Simulation summary

[optB86b-vdW] 4-layer stack of H-MoTe2 in AbA BcB CbC BcB stacking, stacking listed bottom to top, anions in uppercase (remark: not checked against measurements): E_VBM − E_vac (top side) = -4.956 eV, CBM vs. vacuum (top surface) = -4.129 eV
[r2SCAN+rVV10] ferroelectric Pca2_1 Hf₀.₅Zr₀.₅O₂(001) film sandwiched between Mo(110) electrodes under short-circuit conditions, 8 cation planes thick, ordered alloy, bcc Mo strained to fit the film, abrupt single-domain model, polarization counted from cubic fluorite, with Ti in place of all the outermost cations at its top interface, polarized away from the top interface, at the interface that the polarization points away from (remark: not checked against measurements): O(film)–Mo(electrode) contacts per unit interface area = 22.7 per nm², shortest O(film)–Mo(electrode) distance = 2.03 Å, average length of interfacial contacts between O atoms of the film and Mo atoms of the electrode = 2.16 Å, Ti(film)–Mo(electrode) contacts per unit interface area = 20.2 per nm², shortest Ti(film)–Mo(electrode) distance = 2.79 Å, average length of interfacial contacts between Ti atoms of the film and Mo atoms of the electrode = 3.37 Å
[rev-vdW-DF2] the reaction cyclo[CH(O)CH2CHCHCHCH2CH2CH]* → cyclo[CH(O)CH2CHCHCHCHCH2CH]* + H* on Cu(111): C-H bond length in the transition state (breaking bond) = 1.58 Å, magnitude of the TS imaginary frequency with the slab atoms held fixed = 997 1/cm, q_Bader(ads) at the TS = -1.05 e, zero-point vibrational energy correction to the forward reaction barrier = -0.16 eV
[HSE06 hybrid DFT] 4H-SiC, complex of P replacing Si and the Si vacancy, 4H polytype, charge -2, spin 1/2, on the hexagonal site of Si and the quasi-cubic site of Si, about C1 symmetry, nucleus: Si with 4 C at 1.83 to 1.91 Å, 1.83 Å from the atom with the most spin, the higher in isotropic coupling's size of 2 such: Voronoi spin population of the atom = 0.014 electrons, l = 0 projected spin population in the atom's PAW sphere = -0.003 electrons, local p-channel spin population (PAW-sphere projection) = -0.007 electrons, atomic d spin population ρ_d (PAW sphere) = 0.012 electrons
[r2SCAN+rVV10 on r2SCAN geometries] Ni-atom interstitial in amorphous SiCN:H film material with hydrogen concentration of 39 at.%, total charge +1, E_F halfway between the band edges, sample mean over cells with the metal at each cell's lowest-energy site (remark: not checked against measurements; the glass is a bond-switching model; the glass settled further in some cells): solution energy relative to bulk Ni = 2.29 eV, E_sol vs. isolated Ni atom = -2.56 eV
[r2SCAN on r2SCAN+rVV10 geometries] a-HfO₂ with OH coverage of 6.7 nm⁻², reacted Si2Cl6 (split into Cl5Si2 (on O) and Cl (with no bond to the surface)), adsorbed at a surface density of 0.84 × 10¹⁴ per cm² (remark: one small patch, and a learned potential made the glass; other products may be lower): adsorbate-induced VL shift vs. the surface before adsorption = 0.96 eV
[PBE0-D3(BJ)] gas-phase reaction GeF4(NHMe2) → GeF4 + HNMe2: d_reactant(Ge-N), leaving ligand = 2.104 Å, total bond order to the leaving ligand (Wiberg-Mayer analysis) = 0.42, relaxed force constant of the breaking bond = 102 N/m, Bader fragment charge of the leaving ligand before dissociation = 0.20 e, electronic dissociation energy to unrelaxed fragments = 187 kJ/mol
[rev-vdW-DF2] an adlayer of atomic Al on Ir(111), 1.03 nm² cell: work function at a coverage of 13.6 per nm² = 4.57 eV, average QTAIM (Bader) charge per adsorbate at 13.6 nm⁻² = 1.01 e, work function at a coverage of 15.5 per nm² = 4.56 eV, average QTAIM (Bader) charge per adsorbate at 15.5 nm⁻² = 0.92 e
[transition-state theory on optB88-vdW//r2SCAN+rVV10] pristine W(110), reaction MoCl5 → MoCl4* + Cl* at a full inhibitor layer of p-toluidine (bound by toluidine → C7H8N* + ½ H2; 2.0 per nm²), A = 1.48 nm², P = 10 Pa (remark: not checked against measurements; each molecule is taken to wait as the bound ion; the adsorbed precursor is ionized, so this holds only at about one per cell; the inhibitors move aside, over an unknown barrier; with estimated vibrations): Arrhenius E_a of the reaction from the adsorbed state at 400 °C = 3.07 eV, log10 of the forward rate constant from the adsorbed state (s⁻¹) at 400 °C = -11.6, log10 of the forward turnover frequency in s⁻¹ at 400 °C, neglecting the reverse reaction = -11.6
[r2SCAN-D4//ωB97X-D3(BJ)] gaseous MoO2(NH2), name: amidodioxomolybdenum (remark: not checked against measurements): vertical ionization potential = 8.72 eV, adiabatic ionization energy (AIE) = 8.43 eV, vertical EA = 1.20 eV, adiabatic electron affinity = 1.39 eV, first VDE of the corresponding monoanion = 1.41 eV
[DFT-LDA] strontium-doped ZrO₂ in the polar Pca2_1 phase, Sr on 3.12% of cation sites with compensating V_O on 1.56% of O sites, ε = +1% (biaxial), (111) film, Zr₃₁SrO₆₃ SQS supercell, uniform P reversal, oxygen moving across the cation planes via a Pbcm structure (remark: the same calculation in r2SCAN+rVV10 missed its lab check; real films switch at far lower fields): E_c (intrinsic, max. path slope, forward) = 17.8 MV/cm, intrinsic coercive field from the maximum slope of the switching path, backward = 15.5 MV/cm
[optB88-vdW//rev-vdW-DF2] CH3N(CH3)CH2CN(CH3)CH3 adsorbed on Co(0001) (remark: the same calculation in rev-vdW-DF2 missed its lab check): formation energy w.r.t. CH₄(g) + NH₃(g) + H₂(g) = 4.88 eV
[r2SCAN meta-GGA] α-Al₂O₃, O vacancy, net magnetization 0 μB (q = 0), 1 μB (q = -1) (remark: one charge is never the lowest (negative U); such values missed their lab check): E_rel (q = 0, from the q = -1 geometry) = 1.83 eV, Huang–Rhys factor on the q = 0 potential energy surface, starting from the q = -1 structure = 40, effective phonon frequency ħΩ for charge state 0 in the 0/-1 configuration coordinate diagram = 39 meV, effective phonon frequency ħΩ for charge state -1 in the 0/-1 configuration coordinate diagram = 36 meV, 0 K emission peak width (FWHM) for capture of a VBM hole by the -1 charge state = 0.72 eV
[scalar-relativistic Hartree-Fock] an isolated pair of neutral He and As atoms, lowest electronic state found, relative to the separate atoms (remark: not checked against measurements): two-body interaction energy at 0.7 Å separation = 58.47 eV, two-body interaction energy at 0.8 Å separation = 35.75 eV, two-body interaction energy at 0.9 Å separation = 22.37 eV, two-body interaction energy at 1 Å separation = 14.48 eV, two-body interaction energy at 1.1 Å separation = 9.791 eV, two-body interaction energy at 1.2 Å separation = 6.992 eV
[GGA-PBEsol] AlN(0001) surface with 75% of the surface Al sites terminated by NH₂ and 25% by NH₃, band of the Al-N stretch of NH2 bonded to Al (mixed with the motion of the slab's own bonds; wag of NH2 bonded to Al; the lower in wavenumber of 2 such; 11 modes per cell), 1.0 nm² supercell (remark: not checked against measurements; the slab has an unscreened polarization field): IR band intensity per simulation cell (electric field along the surface normal) = 39 km/mol
[r2SCAN+rVV10] Zn-doped rutile TiO₂ with 1 Zn replacing Ti and 1 O vacancy per 8 formula units, lowest-energy configuration found, relaxed to zero stress, space group Cm, parent rutile axes with a ≤ b (remark: not checked against measurements): unit-cell edge length a = 4.605 Å, b-axis length = 4.605 Å, unit-cell dimension c = 2.977 Å, V_f.u. = 31.55 Å³, largest deviation of α, β or γ from 90° = 1.7 deg